Si3GeSn2 (space group I-4m2), at 2 GPa by GGA-PBE (remark: without LO-TO splitting) → highest phonon wavenumber at q = 0 (without LO–TO splitting) 368 cm⁻¹
TaN (space group P-62m, no. 189), (0001) biaxial strain, ε_∥ = +3%, ε_⊥ = 0 by r2SCAN meta-GGA → DOS within ~0.2 eV of E_F 0.092 states/eV per atom
GeSiC2 (space group P3m1) by GGA-PBEsol → ε_s 10.8
TaSi2C3 (space group P3m1, no. 156), under biaxial strain of -2.4% in the (0001) plane by GGA-PBEsol → DOS within ~0.4 eV of E_F 0.226 states/eV per atom, ΔE vs. the undeformed cell 19.90 meV atom⁻¹, ⟨σ_∥⟩ (tension positive) -11.81 GPa